Simulation summary

At the r²SCAN+rVV10 level, the cubic RbF(100)/rhombohedral Ba3Nb2O8(01-12) interface shows a work of interfacial separation of 0.415 J/m2, a shortest interatomic distance across the interface of 2.56 Å and an interface dipole of -0.678 eV.

At the r²SCAN+rVV10 level, the cubic ZrRu(110)/cubic HfN(100) interface, fit 2 shows a work of interfacial separation of 3.22 J/m2, a shortest interatomic distance across the interface of 2.59 Å and a contact potential difference Φ(ZrRu) − Φ(HfN) of 2.10 eV.

According to r²SCAN+rVV10, the hexagonal WC(11-20)/monoclinic Pd5B2(100) interface has a work of interfacial separation of 4.45 J/m2 and a shortest interatomic distance across the interface of 2.00 Å.

At the r²SCAN+rVV10 level, the cubic CaS(100)/rhombohedral Sr2NI(10-11) interface, fit 2 shows a work of interfacial separation of 0.299 J/m2, a shortest interatomic distance across the interface of 3.02 Å and an interface dipole of -1.10 eV.